Calculated properties

orthorhombic TaNbO₄F₂ in Imm2
functional: r2SCAN meta-GGA
mixing enthalpy with respect to Imma TaO₂F and Imma NbO₂F: -1.699 meV/atom

Na2ThF6 in P321, (10-10) surface, 15.6 Å film
functional: HSE06 hybrid DFT
conduction band minimum below the vacuum level: 0.84 eV

monoclinic Rb₂SrZn₂SeS₃ in Cm
functional: r2SCAN meta-GGA
calculated density: 3.809 g cm⁻³
average distance from each atom to its closest neighbor: 2.638 Å
unit-cell parameter a: 16.00 Å
lattice parameter b: 4.111 Å
c-axis lattice parameter: 8.010 Å
∠(a, c) of the conventional cell: 110.9 degrees

orthorhombic cesium copper tribromide in C222₁, Ag_Cu defect, substitution level 1/8
functional: r²SCAN+D4
remark: doubtful: it includes the strain energy of another functional's geometry
substitutional energy: 0.09 eV

chalcopyrite silver indium telluride, Fe_Ag defect, substitution level 1/8
functional: PBEsol+DMFT
largest screened d-shell local moment in the paramagnetic phase: 2.860 Bohr magnetons
maximum short-time (τ = 0) d-shell moment: 2.915 Bohr magnetons

M-type GdTaO4 in C2/c, (010) surface, 5.5 Å film
functional: r2SCAN meta-GGA
conduction band minimum below the vacuum level: 3.33 eV

orthorhombic Hg₂ZnS₃ in Cmc2₁, (100) surface plane, 12.1-Å-thick slab
functional: r2SCAN meta-GGA
IP: 5.97 eV

orthorhombic CdZn₂STe₂ in Imm2, (100) surface plane, 12.6-Å-thick slab
functional: HSE06 hybrid DFT
IP: 5.80 eV

AlB2 in P6/mmm, Pd substituting for Al, 1 in 24
functional: HISS
mean density of states in a window of roughly ±0.4 eV centred on E_F: 0.110 states/eV per atom

monoclinic TaMoS₂Se₂ in P2/m
functional: rVV10
volume: 20.7 Å³/atom

orthorhombic K₂Ag₂ZrTe₄ in C222
functional: HSE06 hybrid DFT
polycrystalline shear modulus in the Voigt-Reuss-Hill approximation: 5.58 GPa
Young's modulus (Voigt–Reuss–Hill average): 15.19 GPa
ν (Hill average): 0.361
polycrystalline longitudinal sound velocity: 2.320 km s⁻¹
shear sound speed (polycrystalline): 1.083 km s⁻¹
Debye temperature from elastic constants: 111.3 K

monoclinic SnSe₃ in P2₁/m, (010) surface plane, 8.2-Å-thick slab
functional: r2SCAN meta-GGA
surface energy γ: 0.21 J/m2

tetragonal Pd₂MnTe₄ in I4₁/amd, Sb_Te defect, substitution level 1/16
functional: vdW-DF-cx
remark: doubtful: it includes the strain energy of another functional's geometry
substitutional energy: 0.24 eV

hexagonal La₃AuAl₃Si₂ in P6̄2m, (101̄0) surface plane, 18.7-Å-thick slab
functional: HSE06 hybrid DFT
remark: doubtful: it includes the strain energy of another functional's geometry
surface energy γ: 0.94 J/m2

monoclinic MgSn₂ in C2/m, (110) surface plane, 6.1-Å-thick slab
functional: r2SCAN meta-GGA
remark: doubtful: it includes the strain energy of another functional's geometry
surface energy γ: 0.29 J/m2

tetragonal TaV₅Rh₂ in P4̄m2, neutral Rh_V defect (site 1 of 2), 32 atoms per supercell, pure elements as reference
functional: BEEF-vdW
remark: doubtful: it includes the strain energy of another functional's geometry
E_form: -0.16 eV